Calculated properties

According to MACE-MPA-0 (machine-learned potential), NbYO4 (P2/c, monoclinic) has a shear modulus (Hill average) of 59.62 GPa, a Young's modulus (Hill average) of 157.0 GPa, a Poisson's ratio (Hill average) of 0.317, a longitudinal speed of sound in a polycrystal of 6.446 km/s, a transverse speed of sound in a polycrystal of 3.340 km/s and an elastic Debye temperature of 476.7 K.